Crystal  Space group  Case  Functional  Remark  Result
bare silicon (001) wafer surface, 2×1 reconstructed  -  reaction NH3(g) → NH2* + H* (dissociative adsorption) at neighbouring atoms of two dimers in one row (bare Ge and bare Ge), 2.36 nm² cell  transition-state theory on r2SCAN+rVV10  this method missed its lab check on barriers; a state with two lone dangling bonds may have a lower, spin-polarized form  log₁₀ of the rate of crossing the barrier from the gas, per free site, in s⁻¹, at p = 1 Torr and T = 600 °C 2.5; log₁₀ of the rate of crossing the barrier from the gas, per free site, in s⁻¹, at p = 1 Torr and T = 800 °C 2.5; log₁₀ of the rate of crossing the barrier from the gas, per free site, in s⁻¹, at p = 1 Torr and T = 1000 °C 2.5
clean W(110)  -  reaction [CH3O3S]* + HfCp(NMe2)3 → NMe2* + [CH3O3S]Hf(C5H5)(NMe2)2* (HfCp(NMe2)3 = (cyclopentadienyl)tris(dimethylamido)hafnium) at a full inhibitor layer of methanesulfonic acid (bound by MeSO3H → CH3SO3* + ½ H2; 6.1 per nm²), 1.48 nm² cell, gas at 10 Pa  transition-state theory on r2SCAN+rVV10  not checked against measurements; from a constrained structure, not a true saddle; with estimated vibrations  lg(A/s⁻¹) for the forward reaction of the adsorbed reactant, T = 250 °C 8.2; decadic logarithm of the rate coefficient in s⁻¹ for reaction out of the adsorbed state at 250 °C -81.8
the gas-phase ion-pair formation e⁻ + SiF2ClI → SiF2I⁺ + Cl⁻ + e⁻  -  -  ωB97M-V//ωB97X-D3(BJ)  not checked against measurements  E_th (thermochemical, 0 K) 9.30 eV
rutile cell of 8 TiO2 formula units in which 1 Er and 1 Ta occupy Ti sites  -  lowest arrangement found, stress-free, space group Cm, the ideal rutile cell's axes a ≤ b  DFT (PBEsol)  the same calculation in PBEsol on the r2SCAN+rVV10 structure missed its lab check  ε_∞,aa 6.20; ion-clamped dielectric constant along b 6.20; clamped-ion dielectric constant in the c direction 7.24
wurtzite-phase Ga0.67Sc0.33N (0001) layer between two grounded Ti-terminated TiN (111) contacts  -  8 cation planes thick, ordered alloy with zigzag chains of the rarer cation, rock-salt TiN strained to fit the film, single domain  RPBE on r2SCAN+rVV10 geometries  the same calculation in r2SCAN+rVV10 missed its lab check; an interface reacted; includes any change in the interface's bonding  ferroelectric modulation of the electron barrier height (polarisation away from minus towards the electrode) 0.70 eV
the reaction H2O* + Cl* → HCl* + OH* on Al/Sc-terminated Al3Sc(111)  -  -  RPBE//rev-vdW-DF2  not checked against measurements  ΔE_rxn (species adsorbed separately) 0.70 eV
reduced-density amorphous InGaZnO4 (ρ = 5.53 g cm⁻³)  -  O atom (bonded to 1 In and 2 Ga at 1.85 to 2.16 Å), defect-free, quenched sample 2  r2SCAN with semicore states  such values missed their lab check; a learned potential made the glass  C_Q(¹⁷O) 4.17 MHz
OsOCl → OsCl + O (gas phase)  -  -  ωB97M-V//ωB97X-D3(BJ)  not checked against measurements  bond dissociation energy at 0 K 5.84 eV
gas-phase negative ion formation via e⁻ + LaOF → LaO + F⁻  -  -  ωB97M-V//ωB97X-D3(BJ)  not checked against measurements  E_th (thermochemical, 0 K) 2.87 eV
gaseous Ni(dmamp)2  -  name: bis(1-dimethylamino-2-methyl-2-propoxo)nickel  ωB97M-V//ωB97X-D3(BJ)  -  Ni 3d contribution to the orbital occupied by the extra electron at the optimized anion geometry 91 %; O 2p contribution to the orbital occupied by the extra electron at the optimized anion geometry 7 %; rms radius of the added electron's orbital at the anion equilibrium geometry 1.0 angstrom
cleavage of hydrogen from surface-bound CNH2, with CNH and H both staying adsorbed, on C54-TiSi2(111) terminated by silicon  -  -  harmonic transition-state theory on r2SCAN+rVV10//rev-vdW-DF2  the same calculation in rev-vdW-DF2 missed its lab check on barriers  log10 k_fwd (s⁻¹) at 200 °C 3.2; log10 k_fwd (s⁻¹) at 300 °C 4.9; log10 k_fwd (s⁻¹) at 400 °C 6.1
MoO(CH3)Cl on Mo(110)  -  -  optB88-vdW//rev-vdW-DF2  the same calculation in rev-vdW-DF2 missed its lab check; some starts fell apart, so it may be short-lived  ΔE_form, energy zero set by solid Mo and CH4, HCl, H2O and H2 gases -2.25 eV
4H-silicon carbide  -  K interstitial, in the lowest form on its migration path  DFT (PBEsol)  depends on the cell's size; not checked against measurements  relaxation volume of the defect with charge +1, electron chemical potential at the VBM 19.5 Å^3; V_rel (q = +1, E_F = CBM) 19.7 Å^3
Σ9 (114)[1-10] symmetric tilt grain boundary in CsCl-type IrAl  -  -  LAK + Landauer transport  the same calculation in r2SCAN missed its lab check on pure metals' clean boundaries  specific resistance 9.47 fΩ m²; average probability of electron reflection 72.9 %; area-normalized Landauer conductance 0.07695 ×10¹⁵ S/m²
bimolecular gas-phase O-transfer step from MoO2Cl2 + CO to MoOCl2 + CO2  -  -  transition-state theory with Eckart tunneling on ωB97M-V//ωB97X-D3(BJ)  this method missed its lab check on rates; needs a change of spin, so may be far slower  log10 k (k in cm³ molecule⁻¹ s⁻¹, 100 °C, singlet path, high-pressure limit) -32.4; log10 k (k in cm³ molecule⁻¹ s⁻¹, 200 °C, singlet path, high-pressure limit) -28.4; log10 k (k in cm³ molecule⁻¹ s⁻¹, 300 °C, singlet path, high-pressure limit) -25.8; log10 k (k in cm³ molecule⁻¹ s⁻¹, 400 °C, singlet path, high-pressure limit) -23.9
zinc-blende boron arsenide  -  As-site Se  HSE06 hybrid DFT  a less sure level; may be too deep; this method missed its lab check  trap level E_t − E_v (+/0) 1.80 eV; trap depth E_c − E_t (+/0) 0.02 eV
Ir(EtCp) adsorbed on Si-terminated IrSi(011) (axes b < a < c)  -  -  rev-vdW-DF2  -  minimum adsorbate–surface Ir–Si distance 2.34 angstrom; shortest Ir_ads–Ir_surf distance 2.79 angstrom; length of the longest C-C bond within the adsorbed species 1.53 angstrom; longest Ir–C bond in the adsorbed species 2.25 angstrom
amorphous InGaZnO_x (In/Ga/Zn molar ratio 2/3/1)  -  O atom (bonded to 1 In, 1 Ga and 1 Zn; to 1 In and 2 Ga without the defect; 1.71 Å from the defect) at interstitial H (charge +1; as a hydroxyl; nearest metals Ga at 2.4 Å, In at 2.6 Å, In at 2.9 Å, Zn at 3.0 Å and Ga at 3.1 Å)  LAK on r2SCAN geometries  such values missed their lab check; a learned potential made the glass; includes a lasting rearrangement of the glass  C_Q(¹⁷O) 3.15 MHz
TaN(001)/amorphous Al2O3/TaN(001) with an excess of 4.8 O atoms nm⁻²  -  N atom (bonded to 5 Ta at 2.07 to 2.34 Å; 2.3 Å from the defect's centre; 4.0 Å into the electrode from the electrode's outer plane) at interstitial O (3.3 Å into the electrode from the electrode's outer plane) in a stack  PBEsol ΔSCF on r2SCAN geometries  atoms' shifts narrowly missed their lab check; one small model of the interface; the stack has a lower, rebuilt form; includes a wider rearrangement of the stack  binding energy of the nitrogen 1s core level from the Fermi energy, calibrated using one experimental line 397.41 eV; N 1s XPS chemical shift from the mean line of the electrode interior in the defect-free stack -1.01 eV; initial-state term of the N 1s XPS chemical shift, measured from the mean peak position within the electrode of the model without the defect -0.97 eV; screening contribution to the N 1s binding-energy shift, referenced to the average inside the electrode of the defect-free stack -0.04 eV
amorphous SiC:H dielectric whose H atomic fraction is 42% (represented by Si40C44H60)  -  one H2O molecule, at one cell's bottleneck, centred 1.4 Å from the nearest atom of the undisturbed glass, closest contact H to H 1.45 Å  transition-state theory on r2SCAN+rVV10  not checked against measurements; the glass is a bond-switching model; uncertain by an order of magnitude or more; a real film may be far more permeable  log10 P at 200 °C for that cell (dilute-gas permeability P in mol/(m·s·Pa)) -20.0; log10 P at 400 °C for that cell (dilute-gas permeability P in mol/(m·s·Pa)) -18.5
I2/NbSi2(10-12) (Si-terminated)  -  -  rev-vdW-DF2  some starts fell apart, so it may be short-lived  ΔE_ZPE,ads 0.01 eV; net charge of the adsorbed species by Bader analysis -0.29 e; work-function difference between the surface with and without the adsorbate, one adsorbate per 1.53 nm² 0.64 eV; highest unscaled harmonic adsorbate frequency ω_max 130 1/cm
Si(100) (2×1) reconstructed surface with every dimer atom capped by one H  -  reaction Si-H* + Mo(C6H6)2 → Si-Mo(C6H6)(C6H6·H)*, 1.18 nm² cell, gas at 10 Pa  transition-state theory on HSE06-D3(BJ)//r2SCAN+rVV10  r2SCAN+rVV10 missed its lab check on sticking probabilities; a lower path may exist; a structure isn't fully relaxed; with estimated vibrations  log10 of the net turnover frequency in s⁻¹ at 150 °C, neglecting competing reactions -17.0; log10 of the net turnover frequency in s⁻¹ at 250 °C, neglecting competing reactions -13.6; log10 of the net turnover frequency in s⁻¹ at 350 °C, neglecting competing reactions -11.2; log10 of the net turnover frequency in s⁻¹ at 450 °C, neglecting competing reactions -9.6
O vacancy in the vicinity of the a-In3GaZn2O8/a-HfO2 interface  -  2.5 Å into the amorphous In3GaZn2O8 from interface 1, at a site bonded to 3 In + 1 Zn  HISS  one site in one model; a lower structure may be missing; the same calculation in HSE06 missed its lab check  effective correlation energy U_eff at charge state +1 -0.28 eV
amorphous In-Ga-Zn oxide (In:Ga:Zn = 1:2:1)  -  O atom (neighbours Ga at 1.79 Å (which has 4 O), Zn at 1.92 Å (4 O), In at 2.13 Å (5 O); 2.84 Å from the defect) at an O vacancy holding one H (charge +1; as H on metal; the missing O was bonded to 2 In and 1 Ga; nearest metals In at 2.0 Å, In at 2.1 Å, Ga at 3.0 Å, In at 3.3 Å and Zn at 3.3 Å)  HSE06 ΔSCF on r2SCAN geometries  not checked against measurements; a learned potential made the glass; without the cell's charged background, about 0.2 eV higher per unit of positive charge  oxygen 1s core-level binding energy minus its mean value in the film without defects 0.31 eV
amorphous Ga-Zn-O with Ga:Zn = 1:2  -  O atom (bonded to 1 Ga and 3 Zn; 3.09 Å from the defect) at interstitial H (charge +1; as a hydroxyl; nearest metals Zn at 2.5 Å, Zn at 2.5 Å, Zn at 2.7 Å, Zn at 2.9 Å and Zn at 3.2 Å)  HSE06 on r2SCAN geometries  such values missed their lab check; a learned potential made the glass; includes a lasting rearrangement of the glass  C_Q(¹⁷O) 2.09 MHz
platinum  Fm-3m  Bi_Pt at the (111) CTB  r2SCAN meta-GGA  not checked against measurements  ΔE_seg (site adjacent to the fault plane, nearest position, negative = segregation favored) -0.172 eV
clean Pd(111)  -  O atom (in ClMoO2; bonded to Mo) of the adsorbed product of the step MoO2Cl2 → MoO2Cl* + Cl*, coverage 0.95 per nm²  PBEsol ΔSCF on r2SCAN+rVV10 geometries  not checked against measurements; the product may have lower forms  O 1s binding energy plus the adsorbate-free surface's work function minus the 1s binding energy of O bonded to Mo in gaseous MoO2Cl2 -3.41 eV
surface decomposition of SiCl3F* to SiCl3* + F* on the Si termination of NiSi2(111)  -  -  optB88-vdW//rev-vdW-DF2  not checked against measurements  ΔE_rxn (species adsorbed separately) -0.82 eV
reactant complex of the gas-phase oxidative addition RhCp(CO) + HCl → RhHCpCl(CO)  -  singlet  r2SCAN-D4//ωB97X-D3(BJ)  not checked against measurements  enthalpy at 298 K with respect to the infinitely separated reactants -70.5 kJ mol⁻¹
cubic gallium antimonide  -  Ga-site Ru, in the growth that favours it most, with chemical potentials relative to the elements of -0.71 eV for Ru and -0.33 eV for Ga  r2SCAN+rVV10 with HSE06 band edges  an unsure finite-size correction; not checked against measurements  defect formation energy at the valence band maximum (q = +1) 2.17 eV; defect formation energy at the valence band maximum (q = 0) 2.44 eV; defect formation energy at mid-gap 2.44 eV
2H-WS2 (P63/mmc) with N on 6.25% of the S sites (2.3×10²¹ cm⁻³)  -  bulk layered crystal, periodic array of neutral dopants, at the undoped r2SCAN+rVV10 lattice, no spin-orbit coupling  HSE06 on r2SCAN+rVV10 geometries  not checked against measurements; its carriers are neither clearly free nor bound  shift of the conduction band minimum on doping, referenced to the host atomic cores 0.163 eV; remaining spectral weight at the bottom of the conduction band 88 %; N share of the CB edge 0.8 %
MeNH2 adsorbed on fluorinated monoclinic HfO2(-111), with 18.3 F per nm²  -  coverage 0.76 per nm², intact  r2SCAN+rVV10  the surface is metastable, as it has a lower form; a bond of the surface opens  shortest N-Hf bond length between adsorbate and surface 2.36 angstrom; shortest N-H···F hydrogen bond length, from adsorbate H to acceptor F 1.99 angstrom; largest C-N bond length change upon adsorption 0.021 angstrom; largest C-H bond length change upon adsorption -0.010 angstrom; largest N-H bond length change upon adsorption 0.008 angstrom